Compound; Space group; Functional; Average Pb Bader charge [e]; Average B Bader charge [e]; Average S Bader charge [e]
PbB2S4; P21/c; r²SCAN; 1.16; 1.64; -1.11